[r2SCAN-D4//ωB97X-D3(BJ)] gas-phase dissociation Pd(OH)(dmap) → Pd(OH) + dmap, dmap: 1-dimethylamino-2-propoxo (remark: not checked against measurements): bond dissociation energy at 0 K = 3.16 eV
[CCSD(T)//ωB97X-D3(BJ)] gas-phase dissociative ionization e⁻ + GaMe2(tBu) → GaMe(tBu) + CH3⁺ + 2 e⁻ (remark: not checked against measurements): 0 K thermochemical threshold energy = 13.02 eV
[ωB97X-V] oxidative-addition intermediate in the homogeneous gas reaction between Ru(CO)₃ and GeH₄ that produces RuH(GeH₃)(CO)₃, on the singlet surface, new bonds made with the old ones still present: r(Ge–H) of the scissile bond = 1.69 Å, Mayer bond order for the germanium–hydrogen bond that undergoes cleavage in the reaction = 0.57, r(Ru–Ge) for the bond made in the reaction = 2.43 Å, Mayer bond order (MBO) of the Ru–Ge bond created during the reaction = 0.56, r(Ru–H) for the bond made in the reaction = 1.84 Å, Mayer bond order (MBO) of the Ru–H bond created during the reaction = 0.35
[TASK on r2SCAN geometries] 3C-SiC (space group F-43m) doped with 3.0×10²¹ cm⁻³ Mg occupying 6.25% of the C sites, neutral dopants in a periodic supercell, lattice constants fixed at the undoped r2SCAN values, 3m site symmetry, without SOC (remark: not checked against measurements; another form is close in energy, and other methods may prefer it): doped-to-pristine valence band velocity ratio with band folding removed, at the level reached by one hole per dopant = 0.99, spectral weight remaining in the unfolded VB where the Fermi level would lie for one hole per dopant = 56 %, share of the band on Mg in the valence band at the level that one hole per dopant would reach = 0.4 %, pristine-crystal projected weight of the VB on the substituted atom at the level one hole per dopant would reach = 4.5 %
[PBE0-D3(BJ)/SMD//B3LYP-D4] the aqueous cleavage of the Si-H bond of SiH2(CH3)-H (a cluster model of hydrogen-rich SiC or SiCO) by F⁻, 3 further explicit waters, etchant at 1 mol/L, associative path (remark: this method missed its lab check): ΔG‡ at 25 °C (maximum rise in G from the reactants or any prior minimum) = 101.5 kJ/mol, base-10 logarithm of the per-bond Eyring rate in s⁻¹ at 25 °C and an etchant concentration of 1 mol L⁻¹ = -5.0
[a mean-field microkinetic model on optB88-vdW//rev-vdW-DF2 (worse than guessing on published processes)] thermal ALD of CoSi2 on Si-terminated CoSi2(111) from Co(EtCp)2, then SiH4, doses: 10 Pa for 2 s then 100 Pa for 10 s, with 5 s purges (remark: this model missed its lab check; growth from the precursor alone may be false; the model has no sink for the precursor's carbon, so any that stays limits growth; no growth of CoSi2; that may be false, as this functional puts deposition too far uphill): net GPC (Co, 100 °C) = 0.00 atoms/nm², net GPC (Si, 100 °C) = 0.00 atoms/nm²
[r2SCAN+rVV10] Pt(111)/w-Al₀.₆₇Sc₀.₃₃N(0001)/Pt(111) capacitor in short circuit, 8 cation planes thick, ordered alloy with zigzag chains of the rarer cation, fcc Pt strained to fit the film, abrupt single-domain model, polarized from bottom to top, with one added H atom in the top electrode, one per 55 Å², neutral cell, planes counted from the interface that the polarization points away from (remark: not checked against measurements): ΔE_band relative to EF at cation plane no. 7 (defective − defect-free) = -0.13 eV, ΔE_band relative to EF at cation plane no. 8 (defective − defect-free) = -0.08 eV
[r2SCAN ΔSCF on r2SCAN+rVV10 geometries] clean Cu(111), Cl atom (bonded to W, and to Cu of the surface; one of 2 alike) of intact adsorbed WCl5, adsorbate coverage of 1.14 per nm² (remark: its lab check passed, but had no case like this; may be in another magnetic state): BE(Cl 2p3/2) relative to the Fermi edge with single-line experimental calibration = 197.75 eV
[RPBE//rev-vdW-DF2] SiH2I adsorbed on Ni/Si-terminated NiSi(111) precovered with 1.9 Me-amd per nm², 1.54 nm² cell, Me-amd: N,N'-dimethylacetamidinate (remark: the same calculation in rev-vdW-DF2 missed its lab check on clean surfaces; the layer rearranges into a higher form than its reference, and a lower one may exist; the search may have missed a lower arrangement of the layer): energy of formation from SiH₄(g), HI(g) and H₂(g) = -0.89 eV
[harmonic transition-state theory on RPBE//rev-vdW-DF2] reaction TaI₅* → TaI₄* + I* on Al-terminated Al₃Ta(110) precovered with 7.2 CH₃ per nm², lateral cell area: 1.4 nm² (remark: the layer has a lower arrangement that the search missed; the layer rearranges into a higher form than its reference, and a lower one may exist; only an estimate, as no saddle converged; may be too fast, as any rise to the separated fragments isn't counted; the reactant is unbound in this method, so this means little): 200 °C forward rate constant, log10(k/s⁻¹) = 7.1, 300 °C forward rate constant, log10(k/s⁻¹) = 8.1, 400 °C forward rate constant, log10(k/s⁻¹) = 8.8
[r²SCAN] amorphous In-Ga-O with In:Ga = 2:1, O atom (bonded to 4 In; 3.36 Å from the defect) at interstitial H (charge +1; as a hydroxyl; nearest metals Ga at 2.4 Å, In at 2.6 Å, Ga at 2.7 Å, In at 2.7 Å and Ga at 2.8 Å) (remark: not checked against measurements; a learned potential made the glass; without the cell's charged background, about 0.2 eV higher per unit of positive charge; with the core hole its sign may differ): ΔEB(O 1s, initial state) with respect to the pristine-film O average = 0.07 eV, O 1s BE shift (initial state only, same atom, defective minus pristine) = 0.07 eV
[HSE06 ΔSCF on r2SCAN+rVV10 geometries] hydroxylated α-Al2O3(0001), with 5.1 terminal OH and 5.1 bridging OH per nm², surface O atom (bonded to 2 H and Al; donating an H bond to O; 0.1 Å below the adsorbate-free surface's top heavy atom) beside intact adsorbed aniline, coverage 0.73 per nm² (remark: at best metastable, as a reacted form is lower; a bond of the surface opens): O 1s core-level binding energy (CLBE, from the surface's pre-adsorption vacuum level, aligned to one measured peak) = 539.43 eV, O 1s CLS relative to the substrate component = 2.94 eV
[harmonic transition-state theory on optB88-vdW//rev-vdW-DF2] reaction Hf(NH3)CpCl3* → Hf(NH2)CpCl3* + H* on Hf/N-terminated HfN(100) (remark: the same calculation in rev-vdW-DF2 missed its lab check on barriers; the barrier may be far too high, as the path may not begin at the reactant's lowest pose): base-10 logarithm of the per-site reverse rate constant in s⁻¹ at 300 °C and unit coverages = -11.4
[rev-vdW-DF2] Q³ α-cristobalite SiO₂(101) surface (4.9 SiOH nm⁻²), band of the Mo-O stretch of O bonded to Mo and Si (mixed with the Si-O stretch of O bonded to Mo and Si; one mode per cell) at the reacting site before the step O-MoCl4* + SiH4 → O-MoHCl3* + SiH3Cl (earlier: MoCl5 binds at O-H and loses Cl as HCl), A_cell = 1.6 nm² (remark: such values missed their lab check in r2SCAN+rVV10): harmonic vibrational wavenumber ν̃ = 928 cm⁻¹
[LAK on r2SCAN geometries] amorphous Ga-Zn-O with Ga:Zn = 1:2, Zn atom (bonded to 3 O; to 4 O without the defect; 3.26 Å from the defect) at an O vacancy (charge +2; the missing O was bonded to 3 Zn; nearest metals Zn at 1.8 Å, Zn at 1.9 Å, Ga at 3.0 Å, Ga at 3.1 Å and Ga at 3.2 Å) (remark: such values missed their lab check; a learned potential made the glass; includes a lasting rearrangement of the glass): ⁶⁷Zn NQCC (C_Q) = 54.1 MHz
[r²SCAN] zinc-blende GaAs, O_As-V_Ga pair, total magnetization (μB): 2 for q = 0, 1 for q = -1 (remark: from an extrapolated curve; such values missed their lab check): reorganization energy in charge state 0, from the optimized geometry of charge state -1 = 0.06 eV, Huang–Rhys factor for lattice relaxation after the charge-state change -1 → 0, evaluated in charge state 0 = 4.9
[ωB97M-V/SMD//B3LYP-D4] the aqueous cleavage of the Ge-H bond of GeH2(SiH3)-H (a cluster model of SiGe) by OH⁻ with N(CH3)4⁺, 3 further explicit waters, etchant at 1 mol/L, its parts already together, direct path with no adduct (remark: this method missed its lab check): G(reactant complex) − G(separated reactants) at 25 °C = 23.7 kJ/mol, ΔG of the intermediate vs. separated reactants (bond broken, new group bound to the center, 25 °C) = 108.1 kJ/mol, Gibbs free energy change from the separated reactants to the product complex at 25 °C = 15.4 kJ/mol
[DD-r2SCAN] 4H-SiC, N_C-V_Si pair, C_h–Si_k site pair, total magnetization 1 μ_B (q = 0) and 2 μ_B (q = -1) (remark: may be a broken-symmetry spin state; such values missed their lab check): luminescence band width at 0 K for capture of an electron by the defect with charge 0 = 0.33 eV, PL FWHM (0 K, hole capture, initial charge -1) = 0.36 eV
[LAK on r2SCAN geometries] amorphous In-Ga-Zn oxide (In:Ga:Zn = 1:3:6), Ga atom (bonded to 4 O; 3.85 Å from the defect) at an O vacancy (charge +2; the missing O was bonded to 4 Zn; nearest metals Zn at 2.4 Å, Zn at 2.8 Å, Zn at 3.0 Å, Zn at 3.1 Å and Ga at 3.6 Å) (remark: such values missed their lab check; a learned potential made the glass; includes a lasting rearrangement of the glass): nuclear quadrupole coupling constant C_Q of ⁷¹Ga = 25.8 MHz
[LAK on r2SCAN geometries] amorphous In-Zn-O with In:Zn = 5:1, In atom (neighbours O at 2.01, 2.07, 2.08 and 2.13 Å; nearest metal In at 3.42 Å; 2.41 Å from the defect) at an O vacancy (charge +2; the missing O was bonded to 4 In; nearest metals In at 2.4 Å, In at 2.4 Å, In at 2.6 Å, In at 2.7 Å and In at 3.6 Å) (remark: such values missed their lab check, which had only other elements; a learned potential made the glass): ¹¹⁵In NMR quadrupolar coupling parameter C_Q = -254 MHz, asymmetry parameter η of the electric field gradient tensor = 0.81
[r²SCAN] amorphous 5:1:6 indium-gallium-zinc oxide, O atom (bonded to 2 In and 1 Zn; to 3 In and 1 Zn without the defect; 2.69 Å from the defect) at an O vacancy holding one H (charge +1; as H on metal; the missing O was bonded to 2 In and 1 Ga; nearest metals Ga at 1.8 Å, In at 2.5 Å, In at 2.5 Å, Zn at 3.2 Å and In at 3.6 Å) (remark: such values missed their lab check; a learned potential made the glass): nuclear quadrupole coupling constant C_Q of ¹⁷O = 5.11 MHz, asymmetry parameter η of the electric field gradient tensor = 0.43
[HSE] N-decorated regular C-C bond near the interface of SiO₂ on polar 4H-SiC faces, model 4, depth 1.1 Å in the 4H-SiC, SiO₂ on Si-face (0001), interface 1 (remark: one site in one model; the defect moves or rebonds away from this site): M_tot (spin) for charge state +2 = 1 μB, shortest bond length of the N atom, to C, charge state +2 = 1.442 Å, IAO charge on the nitrogen atom (q = +2) = -0.68 e, largest Hirshfeld-projected spin on any one atom, an C atom, charge state +2 = 0.57 μB
[r2SCAN+rVV10//rev-vdW-DF2] acac ligand detachment from Rh(acac)3* to give Rh(acac)2* + acac* on Rh(111) with B preadsorbed at 23.5 × 10¹⁴ atoms/cm², 1.57 nm² cell, acac: acetylacetonate (remark: the same calculation in rev-vdW-DF2 missed its lab check on clean surfaces' barriers; the surface itself rearranges; the layer has a lower arrangement that the search missed; the energy of spin polarization is rev-vdW-DF2's; the search may have missed a lower arrangement of the layer; DFT didn't follow the whole path; the slab's lower magnetic state isn't used): activation energy from the adsorbed reactant = 1.13 eV
[PBEsol ΔSCF on HSE06 geometries] SiO2 on the polar faces of GaN, O atom (bonded to 1 Si at 1.60 Å and 1 Ga at 1.80 Å with an angle of 119°; 5.8 Å from the defect's centre; 1.1 Å into the amorphous SiO2 from the interface at the Ga face (0001) of GaN) at an O vacancy with added H (charge +1; 0.9 Å into the amorphous SiO2 from the interface at the Ga face (0001) of GaN) in a stack (remark: atoms' shifts narrowly missed their lab check; one small model of the interface): ΔBE(O 1s) vs. the interior mean of defect-free amorphous SiO₂ = -1.20 eV, ΔE_init(O 1s) relative to the mean binding energy inside defect-free a-SiO₂ = -0.28 eV, screening contribution to the O 1s binding-energy shift with respect to the average inside the a-SiO₂ without the defect = -0.92 eV